First-principles data

| Crystal | System | Method | Remark | log10(R_Mo(110)/R_SiO2) for uptake at 150 °C | log10(R_Mo(110)/R_SiO2) for uptake at 250 °C | log10(R_Mo(110)/R_SiO2) for uptake at 350 °C |
|---|---|---|---|---|---|---|
| bare Mo(110) versus amorphous SiO2 with 4.1 OH per nm² | initial uptake of AlCl3 with no inhibitor, precursor at 10 Pa | transition-state theory on optB88-vdW//r²SCAN+rVV10 (no better than guessing on published processes) | r2SCAN+rVV10 missed its lab check on sticking probabilities; first steps on ideal surfaces, not a film's selectivity; one patch of a glass that a learned potential made; the reference surface relaxed to a lower form; the slab has a lower form; this approach missed its lab check on selectivity; uptake on Mo(110) may be too high; uptake on SiO2 may be too high | 0.0 | 0.0 | 0.0 |